First-principles data

Crystal, Space group, Theory, ion-clamped dielectric constant (r²SCAN)
alpha-RbN3, I4/mcm, r2SCAN, 2.51
luzonite Ga0.75Al0.25As, -, r2SCAN, 10.61
tetragonal CuGa3P2Se2, "P-4m2, no. 115", r2SCAN, 9.43
baddeleyite-type ScOF, -, r2SCAN, 3.51
Mg3MoO6, R-3, r2SCAN, 4.29